First-principles data

Task: estimate the rev-vdW-DF2 result for CHF₂ adsorbed on the Rh (111) facet (remark: this method missed its lab check).
Answer: formation energy (against HF(g), CH4(g) and H2(g)) 1.75 eV

Q: What does RPBE//rev-vdW-DF2 give for C2(ads) on TiN(100) with N/Ti termination (remark: the same calculation in rev-vdW-DF2 missed its lab check)?
A: The formation energy (against CH4(g) and H2(g)) is 5.75 eV.

Task: estimate the r²SCAN+rVV10 result for Ti-doped polar orthorhombic Hf₀.₅Zr₀.₅O₂ (Pca2₁) with Ti on 6.25% of cation sites ((001) film, equibiaxial strain +3%, one SQS realization, cell contents Hf₁₅Zr₁₅Ti₂O₆₄).
Answer: mean Bader charge of Ti 2.36 e, mean Bader charge of Hf 2.73 e, mean Bader charge of Zr 2.69 e and mean Bader charge of O -1.35 e

Task: estimate the r²SCAN-D4/SMD//B3LYP-D4 result for aqueous Ge-Si scission with F⁻ as the etching species (Ge(SiH₃)(OH)₂-SiH₃ cluster for SiGe) (direct reaction in 1 M etchant without forming an adduct, 6 extra explicit solvent waters) (remark: this method missed its lab check; the change with temperature is unreliable; ωB97M-V's barriers for Ge and SiGe are far above those from measured etch rates).
Answer: log10 of the Eyring rate per bond in s⁻¹ (80 °C, 1 mol/L of etchant) -6.5

Task: estimate the r²SCAN + Boltzmann transport with a constant mean free path result for ZrPdSi in Pnma (relaxed using the r2SCAN functional, b the shortest axis and c the longest) (remark: not checked against measurements).
Answer: transverse orbital magnetoresistance Δρ/ρ (averaged over three axes, with field times mean free path at 100 T nm) 4.3 %, transverse orbital magnetoresistance Δρ/ρ (averaged over three axes, with field times mean free path at 1000 T nm) 140 %, longitudinal orbital magnetoresistance Δρ/ρ (averaged over three axes, with field times mean free path at 100 T nm) 0.94 % and longitudinal orbital magnetoresistance Δρ/ρ (averaged over three axes, with field times mean free path at 1000 T nm) 14 %

Q: What does scalar-relativistic r²SCAN give for an isolated Rh⁰–Cd⁰ atom pair (lowest electronic state found, classical scattering, repulsive part of the potential, vs. center-of-mass energy) (remark: not checked against measurements)?
A: The momentum-transfer cross section (at 100 eV) is 5.15 Å², the momentum-transfer cross section (at 300 eV) is 3.29 Å², the momentum-transfer cross section (at 1000 eV) is 1.86 Å² and the momentum-transfer cross section (at 3000 eV) is 1.03 Å².

Task: estimate the optB86b-vdW result for a 5-layer stack of WS2 in AbA CaC AcA CaC AcA stacking (stacking notation starts at the bottom, capitals mark anions) (remark: not checked against measurements).
Answer: lattice constant (fixed at the lone layer's) 3.168 Å, interlayer binding energy (per interface) 25.33 meV/Å², electrostatic potential step (vacuum above minus below) 57.4 mV and out-of-plane 2D polarization (positive upward) 0.508 pC/m

Q: What does ωB97M-V//ωB97X-D3(BJ) give for the gas-phase dissociation dmbd → CH3C(CH2)C(CH2)2 + H (parent molecule: 2,3-dimethyl-1,3-butadiene) (remark: not checked against measurements)?
A: The bond dissociation energy at 0 K is 3.83 eV.